| crystal | space group | system | method | result |
|---|---|---|---|---|
| ordered Sn0.2Si0.8 | Cm, monoclinic | - | PBE | lattice constant a 13.35 Å; lattice constant b 4.021 Å; lattice constant c 9.857 Å; density 3.326 g/cm³; mean distance to the nearest neighbour 2.409 Å; β of the conventional cell 119.3 ° |
| Ge2SSe | - | sheet, +1% biaxial strain in its plane | optB88-vdW | electron affinity 3.43 eV |